Simulation summary

HISS gives rock-salt TiC (Fm-3m) an average DOS within approximately ±0.4 eV of the Fermi level of 0.085 states/eV per atom.

BEEF-vdW predicts that Ta4CuTe4Se4 (I-4m2) has an average DOS within approximately ±0.4 eV of the Fermi level of 0.673 states/eV per atom.

r²SCAN+D3(BJ)-ATM predicts that a neutral W-on-Ti antisite in Ta3WTi2C6 (P-1) (24-atom cell) has an average DOS within approximately ±0.4 eV of the Fermi level of 0.298 states/eV per atom.

HSE06 predicts that a neutral missing lanthanum atom (next to 3 As, 3 Ge and 8 La) in La10Ge3As3 (P31m, #157) (supercell of 48 atoms) has an average DOS within approximately ±0.4 eV of the Fermi level of 0.738 states/eV per atom.

r2SCAN gives Mn4FeNi15 (P4/mmm, #123) an average DOS within approximately ±0.4 eV of the Fermi level of 0.560 states/eV per atom, a spin polarisation in the vicinity of the Fermi level of -32.86 %, a Hill shear modulus of 101.9 GPa, a Young's modulus (Voigt–Reuss–Hill average) of 260.2 GPa, an elastic stiffness c11 of 272.5 GPa and an elastic stiffness c12 of 160.4 GPa.

r2SCAN predicts that Ru substituting for Fe (next to 2 Al and 12 Fe) in Fe3Al (P4/mmm) (1 in 24) has an average DOS within approximately ±0.4 eV of the Fermi level of 0.532 states/eV per atom, a spin polarisation in the vicinity of the Fermi level of -32.33 %, a total magnetic moment per cell of 58.51 μ_B and a largest local spin magnetic moment μ_spin of 2.777 μ_B.

r²SCAN-L gives Ga substituting for In (site 1 of 2) in Sr9In3O2 (P-3) (1 in 9) an average DOS within approximately ±0.4 eV of the Fermi level of 0.811 states/eV per atom.

r²SCAN+rVV10 predicts that La3Ir7Rh2 (R-3m, #166) has an average DOS within approximately ±0.4 eV of the Fermi level of 0.825 states/eV per atom.

r²SCAN+SOC predicts that a hafnium dopant on a zirconium site (15-fold site) in Zr3AlC (Cmcm, #63) (1 in every 18 substituted) has an average DOS within approximately ±0.4 eV of the Fermi level of 0.634 states/eV per atom.

WC gives a neutral copper-on-tantalum antisite defect (next to 8 Al and 4 Cu) in Ta2CuAl5 (P4/mmm, #123) (supercell of 32 atoms) an average DOS within approximately ±0.4 eV of the Fermi level of 0.410 states/eV per atom.

mBEEF predicts that Ge4Si9C (Cm) has an average DOS within approximately ±0.4 eV of the Fermi level of 0.052 states/eV per atom.

rMS-RPBEl gives a neutral missing hafnium atom (site 1 of 5) in Hf12ZrAl3 (P4/mmm, #123) (supercell of 32 atoms) an average DOS within approximately ±0.4 eV of the Fermi level of 0.992 states/eV per atom.

r²SCAN+rVV10 predicts that Al substituting for Fe in Hf3FeN (Cmcm) (1 in 6) has an average DOS within approximately ±0.4 eV of the Fermi level of 0.559 states/eV per atom.

HISS gives Ti2FeIr2PdZn2 (P-4m2, #115) an average DOS within approximately ±0.4 eV of the Fermi level of 0.154 states/eV per atom.

PBEsol gives Zr4Se3S (I4mm) an average DOS within approximately ±0.4 eV of the Fermi level of 0.603 states/eV per atom.

r2SCAN predicts that a neutral missing silicon atom (next to 5 Mo, 1 Si and 3 Zr) in Zr2Mo3Si4 (P2_1/c, #14) (supercell of 36 atoms) has an average DOS within approximately ±0.4 eV of the Fermi level of 0.542 states/eV per atom.